Simulation summary

Crystal	Space group	System	Method	Remark	Result
amorphous SiO$_2$ with 4.1×10¹⁴ OH/cm²	-	bis(ethylcyclopentadienyl)ruthenium adsorbed on a full inhibitor layer of (diethylamino)trimethylsilane (bound by SiMe3(NEt2) + H* → SiC3H9* + C4H11N; 2.8 per nm²), less one molecule per cell,, surface cell area 1.45 nm²	transition-state theory on HSE06-D3(BJ)//r²SCAN+rVV10	not checked against measurements; one patch of a glass that a learned potential made; the slab has a lower form; with estimated vibrations	Arrhenius activation energy of molecular desorption (250 °C) 0.80 eV; log10 of the rate constant of molecular desorption in s⁻¹ (150 °C) 8.6; log10 of the rate constant of molecular desorption in s⁻¹ (250 °C) 10.5; log10 of the rate constant of molecular desorption in s⁻¹ (350 °C) 11.7
reaction Ir(EtCp)(chd)(g) + 13 NH3(g) → Ir(s) + 13 HCN(g) + 43/2 H2(g)	-	chd: 1,3-cyclohexadiene	rev-vdW-DF2	this method missed its lab check, putting depositions too far uphill	electronic reaction energy 27.55 eV; reaction free energy with each gas at 1 bar (200 °C) 9.31 eV; reaction free energy with each gas at 1 bar (300 °C) 6.55 eV; reaction free energy with each gas at 1 bar (400 °C) 3.73 eV
clean Ru(0001) compared with amorphous SiO$_2$ with an OH density of 4.1 nm⁻²	-	initial uptake of dicobalt hexacarbonyl tert-butylacetylene with no inhibitor, 10 Pa precursor partial pressure	transition-state theory on optB88-vdW//r²SCAN+rVV10 (no better than guessing on published processes)	r2SCAN+rVV10 missed its lab check on sticking probabilities; first steps on ideal surfaces, not a film's selectivity; one patch of a glass that a learned potential made; the slab has a lower form; this approach missed its lab check on selectivity; uptake on Ru(0001) may be too high; uptake on SiO2 may be too low	log10 of the uptake rate on Ru(0001) over that on SiO2 (250 °C) 8.6; log10 of the uptake rate on Ru(0001) over that on SiO2 (350 °C) 7.9
amorphous Ga-Zn-O with Ga:Zn = 1:1	-	O atom (bonded to 1 Ga and 3 Zn; 2.64 Å from the defect) at an O vacancy holding two H (charge 0; as two H on metals; the missing O was bonded to 2 Ga and 1 Zn; nearest metals Ga at 1.8 Å, Zn at 1.9 Å, Ga at 2.2 Å, Zn at 3.2 Å and Ga at 3.2 Å)	r²SCAN	not checked against measurements; a learned potential made the glass; with the core hole its sign may differ	initial-state O 1s binding-energy shift (relative to its element's mean in the defect-free film) -0.09 eV; initial-state O 1s binding-energy shift (relative to the same atom without the defect) -0.14 eV
MeSH adsorbed on Ru(0001), with a quarter layer of O in hcp hollows (2×2)	-	intact molecule, surface coverage 0.99 nm^-2	RPBE	not checked against measurements	adsorption energy (negative if bound) -0.68 eV
unsupported (100) nanosheet comprising 6 cationic layers of orthorhombic Pca21-HfO$_2$	-	polar axis: c, adsorbed H$_2$O: 2 per face, cell area: 25 Å²	r²SCAN+rVV10	not checked against measurements	polar displacement in the film's middle as a share of the bulk's (along the bulk's direction) 97 %; polar displacement of the cations relative to the anions in the film's middle (in-plane magnitude) 0.279 Å; polar displacement of the cations relative to the anions in the film's middle (out-of-plane magnitude) 0.000 Å
Si(100)-(2×1), with one NH2 and one H on each dimer, and every NH2 on the same side of the row	-	recoil ejection of NH2 from the surface, whole NH$_2$ group kicked along the outward surface normal, 1 N–Si bond to the surface, group's N atom 0.61 Å below the topmost atom, 1.18 nm² cell, 0 K	r²SCAN+rVV10 on r²SCAN geometries	the same calculation in r2SCAN missed its lab check on differences between elements' cohesive energies	frozen-atom removal energy (to take neutral NH2 far away with every atom frozen) 3.95 eV
MoNCl$_3$(a) + H(a) → MoNCl$_2$(a) + HCl(a) step on a β-Mo$_2$N(001) slab with both Mo and N in the terminating layer	-	-	optB88-vdW//rev-vdW-DF2	this method puts whole depositions too far uphill	reaction energy (each species adsorbed separately) 2.11 eV
fluorite calcium difluoride	-	W substituting for Ca	HSE06	-	distance from the W atom to its nearest neighbour, F (charge +1) 2.09 Å; displacement of the W atom from the lattice site (charge +1) 0.00 Å
TaBr$_5$ + AlH(CH$_3$)$_2$ → TaHBr$_4$ + Al(CH$_3$)$_2$Br (gas-phase ligand exchange)	-	-	CCSD(T)//ωB97X-D3(BJ)	not checked against measurements	reaction enthalpy at 298 K -57.4 kJ/mol
dissociation of adsorbed Rh(CH$_2$CHCH$_2$) into Rh* and CH$_2$CHCH$_2$* on Rh(111)	-	-	r²SCAN+rVV10//rev-vdW-DF2	this method puts whole depositions too far uphill; the slab's lower magnetic state isn't used	reaction energy (each species adsorbed separately) 0.10 eV
borophosphosilicate glass with a 3:2:14 molar ratio of boron to phosphorus to silicon (model composition Si$_{28}$B$_6$P$_4$O$_{75}$)	-	reaction P-O + HF → P-F + H-O of one molecule with one P-O bond, for cleavage of one typical 1.57 Å bond between the P under attack (bound to 4 O) and the departing O (bound to 1 P and 1 Si, bond angle 134°)	rev-vdW-DF2 on r²SCAN+rVV10 geometries	not checked against measurements; the glass is a bond-switching model	energy of the molecule beside the bond before it reacts (relative to the free gas and the empty glass) -0.53 eV
gallium sesquioxide	C2/m, no. 12	β-Ga₂O₃-type cell with a longest and b shortest, β = 104°, compressive strain applied along [100], otherwise stress-free	r²SCAN	-	Young's modulus (at small strain) 166 GPa
diamond (carbon)	-	substitutional Li atom, net charge +1 e, 2 unpaired e⁻, Li relaxed away from the ideal site	r²SCAN	-	distance from Li to C (the 3 nearest C among the neighbors of Li and of its starting site) 1.73 Å; distance from Li to C (the 4th nearest C among the neighbors of Li and of its starting site) 2.17 Å
interstitial Ca atom in fluorinated silicate glass (SiOF) containing 7% F	-	E$_F$ = (E$_{VBM}$ + E$_{CBM}$)/2	r²SCAN	not checked against measurements; the glass is a bond-switching model	most stable charge state 2 e
wurtzite gallium mononitride	-	O substituting for N paired with F substituting for N, most stable configuration of each charge state	r²SCAN	the pair may not be bound; not checked against measurements	relaxation volume (charge +3, Fermi level at the valence band top) 9.3 Å³; relaxation volume (charge +3, Fermi level at the conduction band bottom) 26.4 Å³; slope of the formation energy with tensile biaxial strain in the (001) plane (charge +3, Fermi level at the valence band top) -273 meV/%; slope of the formation energy with tensile strain under uniaxial stress along [100] (charge +3, Fermi level at the valence band top, minimum over orientations) -95 meV/%; slope of the formation energy with tensile strain under uniaxial stress along [100] (charge +3, Fermi level at the valence band top, maximum over orientations) -90 meV/%
removal of one bromine atom from an isolated CoOBr$_2$ molecule to leave CoOBr	-	-	ωB97M-V//ωB97X-D3(BJ)	not checked against measurements; unsure, as CCSD(T) disagrees; the double hybrid and the other functionals disagree	bond dissociation energy at 0 K 1.02 eV
h-BN-like bulk Al$_{0.67}$Sc$_{0.33}$N (layers kept flat) with 12.5% of the cations replaced by Zn and 4.17% of the N atoms removed for charge compensation	-	zero stress, one Al$_{26}$Sc$_{16}$Zn$_6$N$_{46}$ special quasirandom structure (SQS)	r²SCAN+rVV10	-	mean Bader charge of Al 2.50 e; mean Bader charge of Sc 1.88 e; mean Bader charge of Zn 1.04 e; mean Bader charge of N -2.20 e
polar orthorhombic (Pca21) HfO2 with Mg on 3.12% of the cation sites and compensating vacancies on 1.56% of the O sites	-	clamped to the polar phase's (111) plane at -3% biaxial strain, in its own lowest orientation, one quasi-random Hf31MgO63 cell	LDA	not checked against measurements	calculated band gap (counting any defect levels) 3.75 eV
atom of boron in place of silicon at the coincidence boundary between Si-terminated (111) CoSi$_2$ and N-terminated (0001) TaN of the WC structure type	-	solute at an Si site, 2.7 Å from the interface plane, 0.86 nm² of interface per solute atom, matching 7:12 surface unit cells, rotated 10.9°, TaN at -2.2% and -2.2% strain	r²SCAN	not checked against measurements; an idealized interface, with no sites tried inside the TaN; a lower structure may exist; the clean interface may be only metastable	segregation energy from a substitutional site in bulk CoSi2 (negative if bound) -0.79 eV
gas-phase dissociative ionization e⁻ + SnMe3Ph → SnMe3⁺ + Ph + 2 e⁻	-	-	ωB97M-V//ωB97X-D3(BJ)	not checked against measurements	thermochemical threshold energy at 0 K 9.74 eV
bare (010) surface of NiSi (space group Pnma, b < a and b < c)	-	C atom (bonded to 2 O, and to Si of the surface) of intact adsorbed CO2, adsorbed at an areal density of 0.89/nm²	r²SCAN+rVV10	the thin slab distorts; the surface is metastable, as it has a lower form	shortest bond length C-O 1.19 Å; longest bond length C-O 1.39 Å; bond length C-Si (to the surface) 1.97 Å; height above the adsorbate-free surface's top heavy atom 1.7 Å
H$_2$SO$_5$-induced Si–C bond oxidation in aqueous medium for a cluster mimicking low-k SiOC:H (SiF$_3$-CH$_3$)	-	nonconcerted oxidation, 3 additional explicit H₂O, 1 M preformed etchant complex	r²SCAN-D4/SMD//B3LYP-D4	this method missed its lab check; B3LYP-D4 and ωB97M-V disagree, so the saddle may be misplaced	Gibbs energy barrier at 25 °C (largest rise from the reactants or any minimum reached first) 97.6 kJ/mol; log10 of the Eyring rate per bond in s⁻¹ (25 °C, 1 mol/L of preassociated etchant) -4.3
nitrogen-on-oxygen substitutional defect in amorphous indium-gallium-zinc oxide (In:Ga:Zn molar ratio of 5:1:6)	-	at the oxygen site bound to zinc at 1.90 and 1.93 Å and to indium at 2.09 Å before defect formation	DD-PBE0	a learned potential made the glass; not checked against measurements, and a related check on crystals missed; a single hole may be bound too weakly; one site in one model	transition level below conduction band (+1/0) 1.12 eV; transition level below conduction band (0/-1) 0.83 eV; transition level above valence band (+1/0) 1.84 eV; transition level above valence band (0/-1) 2.13 eV
gas-phase reaction Bi(SiMe3)3 → Bi(SiMe3)2 + SiMe3	-	-	ωB97M(2)//PBE0-D3(BJ)	not checked against measurements	bond dissociation enthalpy at 298 K 243.9 kJ/mol
the gas-phase dissociative ionization e⁻ + VCl3(SH) → VCl2(SH) + Cl⁺ + 2 e⁻	-	-	PBE0-D3(BJ)//ωB97X-D3(BJ)	not checked against measurements	thermochemical threshold energy at 0 K 16.14 eV
a 6-atom W cluster on Al(111)	-	-	r²SCAN+rVV10	this method missed its lab check; reactions weren't searched for, so a lower one may exist	energy of a form that breaks surface bonds, relative to the lowest intact form -5.25 eV
Cs	P63/mmc	r2SCAN structure	r²SCAN + Boltzmann transport with a constant mean free path	this method missed its lab check	ordinary weak-field Hall coefficient at 295 K (negative if electron-like) (field along a) -7.45 ×10⁻¹⁰ m³/C; ordinary weak-field Hall coefficient at 295 K (negative if electron-like) (field along c) -6.78 ×10⁻¹⁰ m³/C; ordinary weak-field Hall coefficient at 295 K (negative if electron-like) (averaged over directions) -7.23 ×10⁻¹⁰ m³/C
clean (110) facet of Mo	-	reaction MoOCl4 → MoOCl3* + Cl* at a full inhibitor layer of bis(dimethylamino)dimethylsilane (bound by SiMe2(NMe2)2 → SiC6H17N2* + ½ H2; 2.0 per nm²), surface cell area 1.54 nm²	rev-vdW-DF2//r²SCAN+rVV10	not checked against measurements; a product has no bond to the surface, and might desorb; the inhibitors move aside, over an unknown barrier	reaction energy (from the separated reactants to the adsorbed products) -2.84 eV
[BaCl(H$_2$O)$_7$]⁺ dissolved in water	-	distorted dodecahedral, singlet	ωB97M-V/SMD//B3LYP-D4 with no outer waters	-	Wiberg bond order from Ba to Cl 0.05; Wiberg bond order from Ba to water 0.04
BAs	F-43m	in tension along [111], other stresses relaxed	RPBE	-	true tensile stress (at 1% tensile strain) 3.00 GPa; true tensile stress (at 2.5% tensile strain) 7.20 GPa; true tensile stress (at 5% tensile strain) 13.3 GPa; true tensile stress (at 7.5% tensile strain) 18.3 GPa; true tensile stress (at 10% tensile strain) 22.0 GPa; true tensile stress (at 12.5% tensile strain) 24.3 GPa
bare MgO(100)	-	C atom (bonded to 3 H and N; one of 4 alike) of intact adsorbed Zr(NEtMe)4, coverage 0.71 per nm²	HSE06 ΔSCF on r²SCAN+rVV10 geometries	not checked against measurements	core-level C 1s binding-energy shift (relative to C bonded to 3 H and N in gaseous Zr(NEtMe)4) -0.85 eV